| Crystal | Symmetry | Theory | Heat of formation [eV per atom] |
|---|---|---|---|
| Mg$_{5}$Ir$_{2}$Cu | Pbam | r2SCAN meta-GGA | -0.22 |
| Rh$_{5}$Ir | P4/mmm | r2SCAN meta-GGA | -0.01 |